DFT results

r²SCAN shifted to the HSE06 gap run on gallium antimonate (I41md, #109) finished: ordinary refractive index at 589 nm = 1.95, refractive index n_c at 589 nm = 2.03
r²SCAN+U shifted to the HSE06 gap run on Cu5Mn2O10 (P-1, #2) finished: refractive index at 589 nm at 45° to the c axis = 2.56, refractive index for 589 nm light polarised at an angle of 38° to the b-axis = 2.66, refractive index at 589 nm in a direction 40° from the a axis = 2.98
r²SCAN+rVV10 shifted to the HSE06 gap run on Tl3Ca2UTe6 (C2/m) finished: refractive index at 589 nm in a direction 33° from the a axis = 2.79, refractive index for 589 nm light polarised at an angle of 32° to the b-axis = 2.87, refractive index n for 589 nm light polarised almost normal to the a–b plane = 3.32
r²SCAN shifted to the HSE06 gap run on Cs2Mo3O10 (C2/c, #15) finished: refractive index at 589 nm in a direction 16° from the a axis = 1.90, index of refraction for b-polarized light (589 nm) = 1.92, refractive index at 589 nm at 23° to the c axis = 1.95
r²SCAN shifted to the HSE06 gap run on K2TaH7 (C2/c) finished: n (λ = 589 nm, E nearly ⊥ bc) = 1.91, index of refraction for b-polarized light (589 nm) = 1.92, refractive index at 589 nm at 4° to the c axis = 2.19
r²SCAN+rVV10 shifted to the HSE06 gap run on SrInAlTe4 (P4/nbm) finished: ordinary refractive index at 589 nm = 3.12, refractive index n_c at 589 nm = 3.52
r²SCAN+U shifted to the HSE06 gap run on Mn13Cr3O32 (C2/m) finished: index of refraction for b-polarized light (589 nm) = 2.57, refractive index n_c at 589 nm = 2.57, refractive index at 589 nm normal to the bc plane = 2.79
r²SCAN+rVV10 shifted to the HSE06 gap run on K2HfS3 (Cmcm, #63) finished: n_a(589 nm) = 2.11, index of refraction for b-polarized light (589 nm) = 2.15, refractive index n_c at 589 nm = 2.33
r²SCAN shifted to the HSE06 gap run on Zn2PtO4 (P4322, #95) finished: ordinary refractive index at 589 nm = 2.34, refractive index n_c at 589 nm = 2.35
r²SCAN+U shifted to the HSE06 gap run on Mn2Ti3Sb(PO4)6 (R3, #146) finished: ordinary refractive index at 589 nm = 1.82, refractive index n_c at 589 nm = 1.98
r²SCAN shifted to the HSE06 gap with spin–orbit coupling run on Rb2LaBiSe4 (P2/m, #10) finished: refractive index n for 589 nm light polarised almost normal to the a–b plane = 2.81, refractive index at 589 nm in a direction 7° from the a axis = 3.24, index of refraction for b-polarized light (589 nm) = 3.44
r²SCAN shifted to the HSE06 gap run on BiGaWO6 (P-31c, #163) finished: ordinary refractive index at 589 nm = 2.48, refractive index n_c at 589 nm = 2.53
r²SCAN+rVV10 shifted to the HSE06 gap run on Rb2SrSn2Te4 (C2/m, #12) finished: index of refraction for b-polarized light (589 nm) = 3.17, n (λ = 589 nm, E nearly ⊥ bc) = 2.94, refractive index at 589 nm at 3° to the c axis = 3.17
r²SCAN+rVV10 shifted to the HSE06 gap run on Al2Te2BrCl (Cm) finished: refractive index at 589 nm in a direction 44° from the a axis = 2.16, refractive index at 589 nm at 46° to the c axis = 2.26, index of refraction for b-polarized light (589 nm) = 2.41
r²SCAN shifted to the HSE06 gap run on SrZnPoO (P63mc, #186) finished: ordinary refractive index at 589 nm = 2.97, refractive index n_c at 589 nm = 2.47
r²SCAN shifted to the HSE06 gap run on GdAcO3 (Pnma, #62) finished: n_a(589 nm) = 2.05, index of refraction for b-polarized light (589 nm) = 2.02, refractive index n_c at 589 nm = 2.06